Task: estimate the PBEsol result for YTlGeBr6 (P312).
Answer: theoretical minimum direct band gap 3.303 eV

Task: estimate the HSE06 result for the (100) surface of MoCo3Ni4 (I4/mmm) (6.9 Å film).
Answer: E_vac − EF 4.21 eV

Task: estimate the PET-OMat-S+D3(BJ) (machine-learned potential) result for MgAl2S4 (I-42m).
Answer: B0 47 GPa

Q: What does LDA give for the (100) face of ordered Ge0.25Si0.75 (P-4m2, No. 115) (5.8 Å thick hydrogen-passivated film)?
A: The theoretical minimum direct band gap is 1.454 eV.

Q: What does r2SCAN give for the (110) face of Fe2CoPt2Ni (P4mm, No. 99) (film 7.5 angstroms in thickness)?
A: The magnetic moment per atom is 1.67 μ_B/atom.

Q: What does r2SCAN+rVV10 give for the (100) face of Ba2MnO4 (I4/mmm, No. 139) (film 9.8 angstroms in thickness) (remark: not the ground state)?
A: The theoretical energy band gap is 0.00 eV.

Q: What does OFR2 give for YCo4Sn2Ge4 (I-42m)?
A: The DOS near EF (about ±0.4 eV) is 0.490 states/eV per atom.

Task: estimate the r2SCAN result for a calcium dopant on a lutetium site (Ca_{Lu}) in scheelite lutetium orthovanadate (1 in every 4 substituted).
Answer: total spin moment per cell 1 Bohr magnetons and maximum atom-resolved spin moment 0.115 Bohr magnetons